Simulation summary

compound	symmetry	method	remark	magnetic moment per atom [μ_B/atom]
PrRu2SiC	Cmcm, no. 63	r2SCAN	4f moments left out	0.00
YAuS2	P6_3/mmc, no. 194	r2SCAN	-	0.00